tetragonal Bi2SnGa2(112) surface (space group I4/mmm) / r2SCAN+rVV10 (remark: perhaps lowered by a distortion) / surface formation energy: 0.41 J/m2
orthorhombic RhW(111) surface (space group Pmma) / r2SCAN meta-GGA / surface formation energy: 2.95 J/m2
orthorhombic Ga3Ni4Sc2(021) surface (space group Cmce), without spin polarization / r2SCAN meta-GGA / surface formation energy: 1.66 J/m2
arsenopyrite-type RuSbTe (space group P21/c), (11-1) surface / r2SCAN+rVV10 / surface formation energy: 1.39 J/m2
orthorhombic AlGaMg(100) surface (space group Pnma) / r2SCAN meta-GGA / surface formation energy: 0.83 J/m2
tetragonal In3Fe(001) surface (space group P4_2/mnm) / r2SCAN meta-GGA / surface formation energy: 0.79 J/m2
Sr2Al7Ge (space group P4mm), (100) surface / r2SCAN meta-GGA / surface formation energy: 0.78 J/m2
orthorhombic NbBr2Cl2(031) surface (space group Immm) / r2SCAN+rVV10 / surface formation energy: 0.14 J/m2
trigonal Ni2CaLiGe2(01-12) surface (space group P-3m1), without spin polarization / r2SCAN meta-GGA / surface formation energy: 1.17 J/m2
double perovskite TaLa2LiO6(10-2) surface / r2SCAN meta-GGA / surface formation energy: 0.97 J/m2
LaCuGa2 (space group Cmmm), (111) surface / r2SCAN meta-GGA / surface formation energy: 1.11 J/m2
orthorhombic In3Sr7N2(131) surface (space group Cmmm) / DFT (PBEsol) / surface formation energy: 0.63 J/m2